r²SCAN predicts that hexagonal Ga3Hf5 (P63/mcm, hexagonal) has a volumetric mass density of 11.74 g/cc, a signed distance to the hull of all other phases (positive above) of -13 meV per atom, a cohesive energy per atom of 5.55 eV per atom and a total density of states (TDOS) at E_F of 0.66 per eV per atom. r²SCAN+U gives delafossite copper(I) ferrite a volumetric mass density of 5.48 g/cc and a signed distance to the hull of all other phases (positive above) of 7 meV per atom. In experiments on CuFeO2 (R-3m), the density is 5.52 g/cm³ (delafossite, calculated from cell of artificial material, X-ray density).